Computed values

## YHfAu2Ge2 (space group P-3m1)
AM05 results
volume: 19.1 Å³/atom

## HgGaBr$_{4}$ (space group P$\bar{1}$), at 1.5 GPa
GW (G₀W₀@r2SCAN) results
calculated band gap: 4.17 eV

## Li$_{3}$BiS$_{4}$ (space group I$\bar{4}$2m)
PET-MAD-S 1.6 (machine-learned potential) results
formation energy: -0.88 eV/atom

## ScBi$_{3}$Se$_{6}$ (space group R3m)
rVV10 results
formation energy: -0.68 eV/atom

## Al7P3As3Sb (space group R3m)
DFT (r2SCAN) results
hole mass (harmonic mean over directions): 0.299 m_e

## WNbSi (space group Pmmn)
SCAN results
volume: 15.6 Å³/atom

## Zr5RuAl4 (space group P4/mmm)
DFT (PBEsol) results
volume: 18.5 Å³/atom

## Al$_{4}$PAs$_{2}$Sb (space group R3m), at 1.5 GPa
DFT (r2SCAN) results
remark: without LO-TO splitting
highest zone-center phonon: 442 cm-1

## SnZr$_{2}$Se$_{3}$S$_{3}$ (space group P1)
HSE06+D3(BJ) results
calculated band gap: 0.56 eV

## Zr$_{2}$AgIn (space group Pmmm)
DFT (r2SCAN) results
volume: 20.8 Å³/atom

## beta-ZrMo$_{2}$O$_{8}$
DFT (r2SCAN) results
static dielectric constant: 13.6

## AuGaSSe (space group Cm)
rVV10 results
formation energy: -0.22 eV/atom

## CoB2 (space group P63/mmc), on the lattice of RuB2
HSEsol results
remark: without LO-TO splitting
highest zone-center phonon: 588 cm-1

## KGeO6I (space group P312)
MACE-MPA-0 (machine-learned potential) results
formation energy: -1.27 eV/atom

## TiMoAlN (space group P-6m2)
PET-MAD-S 1.6 (machine-learned potential) results
volume: 13.1 Å³/atom

## InGa$_{2}$S$_{2}$Se (space group Cm)
DFT-LDA results
electron effective mass: 0.26 m_e

## Cd$_{7}$HgSe$_{8}$ (space group P3m1), on the lattice of Cd7HgS8
DD-PBE0 results
calculated smallest direct gap: 1.363 eV

## Mg$_{2}$Cu (space group P6$_{3}$/mmc)
r2SCAN+rVV10 results
density of states within about 0.2 eV of the Fermi level: 0.281 states/eV per atom

## Ga$_{6}$NPSb$_{4}$ (space group Pmm2)
DFT (PBEsol) results
volume: 23.5 Å³/atom

## Sc$_{2}$TiZn$_{6}$ (space group P6/mmm)
DFT (PBEsol) results
magnetic moment: 0.04 μB/atom

## InGa$_{3}$Al$_{2}$As$_{6}$ (space group Pmm2)
DFT (PBEsol) results
remark: without LO-TO splitting
highest zone-center phonon: 365 cm-1

## Ti5Pd3 (space group P4/mmm)
PET-OMat-S (machine-learned potential) results
elastic constant C44: 75.11 GPa
Poisson's ratio (Hill average): 0.341
longitudinal speed of sound in a polycrystal: 5.286 km/s
transverse speed of sound in a polycrystal: 2.595 km/s
elastic Debye temperature: 343.7 K

## CuInGa4Te8 (space group P-42m)
SG4 results
formation energy: -0.22 eV/atom

## Y$_{2}$Rh$_{2}$In (space group Immm)
hybrid DFT (HSE06) results
density of states within about 0.2 eV of the Fermi level: 0.468 states/eV per atom